Simulation summary

PtCu2Al [C2/m] by PBEsol (remark: without LO-TO splitting) => top optical phonon 328 cm⁻¹
tetragonal Co₅MnTi₄ [P4/mmm] by SevenNet-0 (machine-learned potential) (remark: without LO-TO splitting) => top optical phonon 225 cm⁻¹
monoclinic Al₂Sc₃Zn₄ [C2/m] by PET-OMAD-S (machine-learned potential) (remark: without LO-TO splitting) => top optical phonon 324 cm⁻¹
tetragonal Cu₄La₅Zn [P4/mmm] by PBEsol (remark: without LO-TO splitting) => top optical phonon 126 cm⁻¹
cubic Co₃Rh [Pm3̄m] by PET-OMat-S (machine-learned potential) (remark: without LO-TO splitting) => top optical phonon 220 cm⁻¹
trigonal Au₆Bi₂Ge [P3̄m1] by PBEsol (remark: without LO-TO splitting) => top optical phonon 196 cm⁻¹
Hf2ZrPd4Si4 [Immm] by PBEsol (remark: without LO-TO splitting) => top optical phonon 418 cm⁻¹
Rb2PdSSe [Cmc21] by PBEsol (remark: without LO-TO splitting) => top optical phonon 317 cm⁻¹
MnGa2O4 [C2/m] by PBEsol (remark: not the ground state; without LO-TO splitting) => top optical phonon 614 cm⁻¹
trigonal Mo₄Nb₃W₂ [P3̄m1] by PET-MAD-S 1.6 (machine-learned potential) (remark: without LO-TO splitting) => top optical phonon 211 cm⁻¹
orthorhombic IrO₄Ti [Pmn2₁] by MACE-MPA-0 (machine-learned potential) (remark: without LO-TO splitting) => top optical phonon 726 cm⁻¹
tetragonal Al₃Ni₂Ta [P4/mmm] by PET-OMat-S (machine-learned potential) (remark: without LO-TO splitting) => top optical phonon 342 cm⁻¹
trigonal AsBaHMg [P3m1] by SevenNet-0 (machine-learned potential) (remark: without LO-TO splitting) => top optical phonon 1064 cm⁻¹
trigonal AcBi₂KLi₂ [P3̄m1] by PET-OMat-S (machine-learned potential) (remark: without LO-TO splitting) => top optical phonon 313 cm⁻¹
tetragonal BaSb₂Zn₂ [P4/nmm] by PBEsol (remark: without LO-TO splitting) => top optical phonon 176 cm⁻¹
tetragonal FeGa₂Ir₃ [P4/mmm] by PET-OMat-S (machine-learned potential) (remark: without LO-TO splitting) => top optical phonon 257 cm⁻¹